{"compound": "hydroxylated hexagonal La2O3(0001) at a coverage of 10.0 OH per nm²", "system": "reaction O-H* + O-Zr(C5H5)(NMe2)2* → (O)2Zr(C5H5)(NMe2)* + HNMe2 (later ligand exchange; following O-H* + ZrCp(NMe2)3 → O-Zr(C5H5)(NMe2)2* + HNMe2; the grafted Zr is bonded to one O and one OH of the surface), 1.20 nm² surface cell", "method": "transition-state theory on RPBE//r2SCAN+rVV10", "remark": "r2SCAN+rVV10 missed its lab check on barriers; may be largely strain; other bonds change too; the products lie above the transition state; this method's largest rise lies between other states", "log10(k/s⁻¹) from the start of the reaction path at 100 °C": 10.5, "log10(k/s⁻¹) from the start of the reaction path at 200 °C": 11.0, "log10(k/s⁻¹) from the start of the reaction path at 300 °C": 11.4, "log10(k/s⁻¹) from the start of the reaction path at 400 °C": 11.6}
{"compound": "amorphous Al2O3/amorphous In3GaZn2O8 heterostructure", "system": "O atom (bonded to 3 Al at 1.77 to 2.09 Å; 0.4 Å into the amorphous Al2O3 from the interface) in a stack", "method": "r2SCAN ΔSCF on HSE06 geometries", "remark": "atoms' shifts narrowly missed their lab check; one small model of the interface", "EB − ⟨EB⟩ for O 1s (average taken inside the amorphous Al2O3) [eV]": -0.02}
{"compound": "gaseous LuI3", "system": "name: lutetium triiodide", "method": "G0W0@ωB97X-D3(BJ)//ωB97X-D3(BJ)", "remark": "not checked against measurements", "vertical ionization energy from occupied level 1 (counted from the HOMO, degenerate levels as one) [eV]": 9.7, "vertical ionization energy from occupied level 2 (counted from the HOMO, degenerate levels as one) [eV]": 10.3, "vertical ionization energy from occupied level 3 (counted from the HOMO, degenerate levels as one) [eV]": 10.8, "vertical ionization energy from occupied level 4 (counted from the HOMO, degenerate levels as one) [eV]": 11.8, "vertical ionization energy from occupied level 5 (counted from the HOMO, degenerate levels as one) [eV]": 17.5, "vertical ionization energy from occupied level 6 (counted from the HOMO, degenerate levels as one) [eV]": 20.8}
{"compound": "a-In–Ga–Zn–O with cation ratio In:Ga:Zn = 2:3:1", "system": "O atom (bonded to 3 In and 1 Ga; to 2 In and 2 Ga without the defect; 2.39 Å from the defect) at an O vacancy with one H 2.9 Å away (charge -1; as H on metal; the missing O was bonded to 2 In and 2 Ga; the metals nearest to the vacant site are Zn at 0.9 Å, In at 2.2 Å, In at 2.4 Å, Ga at 2.6 Å and Zn at 3.4 Å)", "method": "r2SCAN meta-GGA", "remark": "not checked against measurements; a learned potential made the glass; metals trap two of the electrons, and in HSE06 such forms are almost never as stable as charge +1; without the cell's charged background, about 0.2 eV higher per unit of positive charge; with the core hole its sign may differ", "O 1s binding energy shift in the initial-state approximation, relative to the O mean in the pristine film [eV]": -0.01, "O 1s binding energy shift without final-state effects, relative to the same atom in the absence of the defect [eV]": -0.22}
{"compound": "an O vacancy with added NH near the interface of amorphous SiO2 on amorphous InGaZnO4", "system": "3.3 Å into the amorphous InGaZnO4 from interface 1", "method": "HSE06 hybrid DFT", "remark": "one site in one model; the passivant doesn't stay bonded at the defect; includes a wider rearrangement of the stack; an unsure charge correction; its depth differs with its charge; this method missed its lab check", "+6/+4 CTL referenced to the VBM of amorphous InGaZnO4 [eV]": 1.36, "+4/+2 CTL referenced to the VBM of amorphous InGaZnO4 [eV]": 1.62}
{"compound": "monoclinic HfO2", "space_group": "P21/c, #14", "system": "Hf-site Ti neighboring O-site N, charge 0, spin 1/2, on the O site with 3 Hf at a mean 2.08 Å, about C1 symmetry, nucleus: Ti with 6 O at 1.87 to 2.29 Å and 1 N at 1.95 Å, part of the defect, 1.95 Å from the atom with the most spin", "method": "DD-PBE0 on HSE06 geometries", "remark": "transition-metal guests' couplings missed their lab check; this charge is never the stable one", "isotropic hyperfine parameter a for ⁴⁷Ti [MHz]": 4.29, "dipolar hyperfine constant T for ⁴⁷Ti (A∥ = a_iso + 2T) [MHz]": -0.39}
{"compound": "Mg-W co-doped m-HfO2 (P21/c), 6.25 cat% Mg and 6.25 cat% W", "system": "zero pressure, one Hf28Mg2W2O64 SQS", "method": "HSE06 on r2SCAN+rVV10 geometries", "remark": "not checked against measurements", "ΔE_HOMO relative to the polar Pca2_1 phase, aligned at the anions [eV]": 0.02, "ΔE_CBM vs polar Pca21 phase (anion alignment) [eV]": -0.09}
{"compound": "non-crystalline In-Zn oxide of metal composition In:Zn = 5:1", "system": "O atom (neighbours In at 2.06 Å (which has 5 O), In at 2.09 Å (4 O), In at 2.10 Å (5 O); 2.63 Å from the defect) at interstitial H (charge -1; as H on metal; nearest metals Zn at 1.8 Å, In at 2.0 Å, In at 3.3 Å, In at 3.3 Å and In at 3.4 Å)", "method": "HSE06 ΔSCF on r2SCAN geometries", "remark": "not checked against measurements; a learned potential made the glass; usually not the lowest form at this charge; without the cell's charged background, about 0.2 eV higher per unit of positive charge", "XPS chemical shift ΔEb of the O 1s level relative to its mean in the defect-free film [eV]": -0.09}
{"compound": "Ru_2 adsorbed on TMS-functionalized α-cristobalite SiO2(101) (2.4 O-TMS and 2.4 OH groups per nm²)", "system": "adsorbed without reacting with the surface", "method": "DFT (PBEsol)", "remark": "the same calculation in r2SCAN+rVV10 missed its lab check; may include a change of the surface itself; an atom lies within the surface; rests on an intact structure that is metastable against reacting with the surface; the flat form isn't level", "ΔE(upright or heaped − flat-lying) [eV]": 0.39}
{"compound": "ScAl", "space_group": "Pm-3m", "system": "W migration by the vacancy mechanism, starting from W on Sc's site and a vacancy of Sc, whose lowest pair has W moved to Al's site, rich limits set by the pure elements or spontaneous vacancies, ignoring other compounds", "method": "RPBE on r2SCAN geometries", "remark": "the same calculation in r2SCAN missed its lab check; diffusion in real samples may be far faster", "activation energy of diffusion with equilibrium vacancies, Sc-rich [eV]": 2.17, "activation energy of diffusion with equilibrium vacancies, Al-rich [eV]": 1.30}
{"compound": "4H-CSi", "space_group": "P63mc, #186", "system": "vacant C site neighboring Si-site Mg, most stable geometry for each charge state", "method": "HSE06 hybrid DFT", "remark": "not checked against measurements", "relaxation volume ΔV_rel of the 0 charge state [Å^3]": 4.2, "dE_f/dε for biaxial strain in the (001) plane, tension positive, q = 0 [meV/%]": -116, "rate of change of the formation energy with uniaxial-stress tensile strain along [100], q = 0, lowest value over orientations [meV/%]": -57, "rate of change of the formation energy with uniaxial-stress tensile strain along [100], q = 0, highest value over orientations [meV/%]": -40}
{"compound": "Ag2Ca", "space_group": "Imma, #74", "method": "r2SCAN meta-GGA", "remark": "not checked against measurements", "G/A (ballistic) across (111) [×10¹⁵ S/m²]": 0.528, "orientation-averaged ballistic conductance per unit area [×10¹⁵ S/m²]": 0.493}
{"compound": "HfZrO4", "space_group": "Pc", "system": "C on O's site next to C on O's site, polar orthorhombic phase, Hf and Zr in alternate (001) planes, charge +1, spin 1/2, on the O site with 2 Hf and 2 Zr at a mean 2.19 Å and the O site with 2 Hf and 2 Zr at a mean 2.19 Å, about C1 symmetry, nucleus: Hf with 6 O at 2.03 to 2.26 Å and 1 C at 2.43 Å, 2.43 Å from the atom with the most spin", "method": "DD-PBE0 on HSE06 geometries", "remark": "this charge is never the stable one", "atomic spin population (Voronoi partitioning) [electrons]": 0.006}
{"compound": "zincblende SeZn", "space_group": "F-43m, #216", "system": "H interstitial neighboring a vacant Se site, net charge +1 e", "method": "r2SCAN meta-GGA", "mean Bader charge per atom for 2 Zn atoms lying 4.4 Å from the defect center [e]": 0.80}
{"compound": "Si2Ti", "space_group": "Fddd, #70", "system": "Si-site Ir", "method": "PBEsol on r2SCAN geometries", "remark": "not checked against measurements", "solution energy of Ir relative to bulk Ir and bulk Si [eV]": 1.16}
{"compound": "W solute at the Ir(111)∥BLG coincidence-lattice interface", "system": "1 solute per 0.83 nm², 13:16 surface-cell coincidence, twist 13.9°, graphene strain -0.5% and -0.5%", "method": "r2SCAN+rVV10", "remark": "the same calculation in r2SCAN missed its lab check; an idealized interface, with no sites tried inside the graphene", "per-solute change in Griffith work of fracture with the solute retained on the graphene surface (Rice-Wang theory, negative if embrittling) [eV]": 9.40, "change in the work of separation per unit area with the solute on the graphene fracture surface [J m-2]": 1.82}